Computed values

PBE+D3(BJ) run on NbMo3S7Se (#156) finished: lattice parameter a = 3.202 Å, length of lattice vector c = 24.15 Å, mass density = 5.300 g/cm3, ⟨dNN⟩ = 2.426 Å
GGA-PBEsol run on RbLaSi2O6 (P4/mmm) finished: atomic volume = 10.1 Å3/atom
DFT-LDA run on MgAg2 (#71), under uniaxial strain of -2.25% in the [001] direction finished: lattice parameter a = 3.019 Å, lattice parameter b = 3.849 Å, length of lattice vector c = 8.518 Å, mass density = 8.054 g/cm3, ⟨dNN⟩ = 2.828 Å, shortest Mg nearest-neighbour distance = 2.828 Å
GGA-PBEsol run on Si2GeSn (#25), under uniaxial strain of +1% in the [001] direction finished: atomic volume = 24.0 Å3/atom
r²SCAN run on W2CuAl5 (#123), +1.6% strain along the [100] axis, no transverse cell relaxation finished: ⟨dNN⟩ = 2.680 Å, shortest Cu nearest-neighbour distance = 2.680 Å, maximum distance from Cu to its first-shell neighbors = 2.733 Å
MACE-MPA-0 (machine-learned potential) run on SnGe2SiO8 (#65) finished: bulk modulus K = 212 GPa
r²SCAN run on ZrTi4N5 (I4/m), +2% biaxial strain in the (001) plane, other dimensions held finished: ⟨dNN⟩ = 2.125 Å, shortest Ti nearest-neighbour distance = 2.114 Å, maximum distance from Ti to its first-shell neighbors = 2.242 Å
PET-MAD-S 1.6 (machine-learned potential) run on InGaTe2 (I222), +1.2% biaxial strain in the (001) plane finished: E(ε) − E(0) = 1.253 meV/atom, half-trace of the in-plane stress tensor (compression negative) = 0.535 GPa